Simulation summary

r2SCAN meta-GGA run on InGaZnO4 in the amorphous state, Ga atom (bonded to 4 O; 3.18 Å from the defect) at interstitial H (charge -1; as H on metal; nearest metals Ga at 1.9 Å, In at 1.9 Å, Ga at 3.2 Å, Ga at 3.2 Å and Ga at 3.4 Å) (remark: not checked against measurements; a learned potential made the glass; usually not the lowest form at this charge; includes a lasting rearrangement of the glass; without the cell's charged background, about 0.2 eV higher per unit of positive charge; with the core hole its sign may differ) finished: initial-state chemical shift of the Ga 1s binding energy from its mean in the defect-free film = 0.17 eV, ΔEB(Ga 1s, initial state) with respect to the same site in the defect-free cell = 0.06 eV